DFT results

r2SCAN run on Mg8Fe2O11 in P-1, No. 2 finished: net magnetic moment μ = 0.00 μ_B/atom
r2SCAN+rVV10 run on Li12Mo6O23(O2) in P1, no spin finished: formation energy = -2.26 eV per atom
r2SCAN+U run on Cu2CrO5 in I41/a finished: largest site-resolved magnetic moment = 0.66 Bohr magnetons, saturation magnetization = 0.00 T, energy advantage of parallel spin alignment over the best alternative arrangement = -9 meV per magnetic atom
r2SCAN+rVV10 run on InSiS in R-3m, No. 166 finished: formation energy = -0.44 eV per atom